First-principles data

CsMgH3 [R-3m]; HSE06; calculated least direct gap: 3.66 eV
BiMgO2Cl [P4mm, no. 99]; HSE06; calculated least direct gap: 4.57 eV
Mg3TeSe2 [Imm2, no. 44]; HSE06; calculated least direct gap: 3.02 eV
FePdOCl3 [P2_1/m, no. 11]; HSE06; calculated least direct gap: 2.22 eV; density: 3.37 g/cm³
(NH4)2B4O7 [Fdd2, no. 43]; HSE06; calculated least direct gap: 6.30 eV
LaScSe3 [Pnma, no. 62]; r²SCANh; calculated least direct gap: 1.20 eV; density: 5.69 g/cm³; energy above competing phases: 85 meV/atom
Li4NbSe2Cl3 [P-6m2, no. 187]; HSE06+D3; calculated least direct gap: 1.87 eV
Be2SeS [Pna21]; HSE06; calculated least direct gap: 4.51 eV; density: 3.43 g/cm³; energy above competing phases: 16 meV/atom
Cs2RbNa(O2)2 [C2, no. 5]; HSE06; calculated least direct gap: 3.46 eV
NaYO2 [I41/amd]; HSE06; calculated least direct gap: 5.96 eV
TcIrGa4 [F222, no. 22]; HSE06; calculated least direct gap: 1.90 eV
Li2Y4NiO8 [C2/m]; HSE06; calculated least direct gap: 5.28 eV
ScBe2CN [C2/m, no. 12]; r²SCAN; calculated least direct gap: 0.98 eV
Cs3Mg2Cl7 [I4/mmm, no. 139]; HSE06; calculated least direct gap: 6.07 eV; density: 3.24 g/cm³; energy above competing phases: 20 meV/atom
CoCrVO7 [P1]; r²SCAN+U; calculated least direct gap: 1.70 eV
CuTe2F [P2_1, no. 4]; HSE06; calculated least direct gap: 1.19 eV